{"formula": "α-Al2O3", "case": "N replacing O next to N replacing O, lowest-energy structure taken separately for each charge", "xc": "HSE06 hybrid DFT", "remark": "the supercell may bias an open shell's anisotropy; not checked against measurements", "shift of the defect formation energy on -1.5% hydrostatic volume change, q = +1, Fermi level pinned at the valence band maximum [meV]": 133, "shift of the defect formation energy on +1.5% hydrostatic volume change, q = +1, Fermi level pinned at the valence band maximum [meV]": -135, "strain-induced shift in formation energy under -2% in-plane biaxial strain on (001), q = +1, EF = E_VBM [meV]": 378, "strain-induced shift in formation energy under +2% in-plane biaxial strain on (001), q = +1, EF = E_VBM [meV]": -207, "formation energy at -1% strain under [100] uniaxial stress relative to the unstrained crystal, charge state +1, energetically most favourable orientation, Fermi level at the valence band maximum [meV]": 46, "formation energy at +1% strain under [100] uniaxial stress relative to the unstrained crystal, charge state +1, energetically most favourable orientation, Fermi level at the valence band maximum [meV]": -50}
{"formula": "WSi2", "case": "step along [1-10] on the (110) surface, C11b structure, unreconstructed, one layer high, from the vicinal (2 2 -1) surface with terraces 15.6 Å wide, second lowest-energy edge termination in PBEsol at midway chemical potentials, whose least coordinated atom is Si with 5 neighbours, stoichiometric, mean over the W atoms with 8 neighbours within 3.13 Å", "xc": "GGA-PBEsol", "outward displacement from the bulk position normal to the vicinal surface [angstrom]": -0.13, "mean bond-length relaxation (d − d_bulk)/d_bulk [%]": -1.4, "occupied d-band center relative to the Fermi level [eV]": -2.39}